Q: What does HSE give for WCuNdKO6 (P21/m, monoclinic) (remark: 4f moments left out)?
A: The magnetization M is 0.0 μ_B/atom.

Q: What does r²SCAN+rVV10 give for K9Sb3H5Br (P1)?
A: The magnetization M is 0.0 μ_B/atom.